DFT results

crystal  system  method  mean bond length from Fe to the ligand's carboxyl O [Å]  mean bond length from Fe to the ligand's amine N [Å]  mean bond length from Fe to hydroxide [Å]  number of hydrogen bonds donated to the outer waters  number of hydrogen bonds accepted from the outer waters
[Fe(C$_{10}$H$_{12}$N$_2$O$_8$)(OH)]²⁻ anion in water  pentagonal bipyramidal, sextet, ligand bound by 2 amine N and 4 carboxyl O; ligand, in any protonation state: ethylenediaminetetraacetate  B3LYP-D4/C-PCM with 12 explicit outer waters  2.079  2.430  1.990  0.00  9